Crystal & Space group & System & Method & Remark & Result \\
\hline
the gas-phase dissociative ionization e⁻ + Cr(C6H6)(CO)2 → Cr(CO)2⁺ + C6H6 + 2 e⁻ & - & - & B2GP-PLYP-D3(BJ)//ωB97X-D3(BJ) & not checked against measurements; a ground state's spin is unsure; spin-contaminated & E_th (thermochemical, 0 K) 7.46 eV \\
GaAs (gallium monoarsenide) & - & arsenic-on-gallium antisite complexed with boron incorporated on the gallium sublattice, charge +1, spin 1/2, about Cs symmetry, nucleus: B with 4 As at 2.13 to 2.16 Å, part of the defect, 2.13 Å from the atom with the most spin & r2SCAN on HSE06 geometries & in a test radical the isotropic part was over 25% off the all-electron value & a_iso(¹¹B) 7.88 MHz; b(¹¹B) (A∥ = a + 2b) 1.41 MHz \\
fully OH-passivated Si(111) (one group on each first-layer atom) & - & band of the Si-O stretch of OH bonded to Hf and Si (2 modes per cell) at the reacting site after the step O-H* + HfCl4 → O-HfCl3* + HCl, slab model with a cell area of 1.2 nm² & GGA-PBEsol & an idealized termination; the product may have lower forms & d_avg of the bonds involved in the stretching mode 1.735 angstrom \\
amorphous HfO2 with 6.7 OH per nm² & - & band of the antisymmetric Si-C stretch of CH3 bonded to Si (mixed with the rock of CH3 bonded to Si; 2 modes per cell) at the reacting site after the step O-H* + SiMe3(NMe2) → O-SiMe3* + HNMe2, 1.2 nm² cell & r2SCAN+rVV10 & one small patch, and a learned potential made the glass; the product may have lower forms & d_avg of the bonds involved in the stretching mode 1.873 angstrom; Cartesian harmonic force constant k coupling the two atoms along their bond 14.4 eV/Å²; relative contribution of the named vibration to the band 58 % \\
AlN (aluminium nitride) & - & hafnium incorporated on the aluminum sublattice complexed with yttrium incorporated on the aluminum sublattice, charge 0, spin 1/2, about C1 symmetry, nucleus: Al with 4 N at 1.87 to 1.89 Å, 3.18 Å from the atom with the most spin & DD-PBE0 on HSE06 geometries & - & e²qQ/h of ²⁷Al 1.71 MHz; Voronoi atomic spin population ρ 0.006 electrons \\
cubic yttrium sesquioxide & Ia-3 & aluminum incorporated on the yttrium sublattice complexed with the oxygen self-interstitial, defect charge +1, S = 1/2, Y position (6 × O, d_avg = 2.28 Å), ~C1 point symmetry & PBEsol on HSE06 geometries & this charge is never the stable one & spin population summed over all Al atoms 0.00 electrons; spin population summed over all O atoms 1.02 electrons; spin population summed over all Y atoms -0.01 electrons \\
entrance-channel complex of the gas-phase Nb(CH3)3Cl2 + H → Nb(CH2)(CH3)2Cl2 + H2 abstraction & - & doublet spin state & ωB97X-D3(BJ) & - & C-H internuclear distance for the bond broken in going from reactants to products 1.10 angstrom; Mayer bond order of the C–H bond broken in the reaction 0.92; hydrogen–hydrogen distance for the bond formed by the reaction 3.22 angstrom; MBO(H–H) for the bond made in the reaction 0.00 \\
an O vacancy in amorphous In-W oxide (In:W = 14:1) & - & Fermi level at the conduction band minimum, against ½O2 & HSE & a learned potential made the glass; not checked against measurements; single trapped electrons weren't searched, and may be lower in hybrids & standard deviation of the formation energy over sites, charge state +2 0.47 eV \\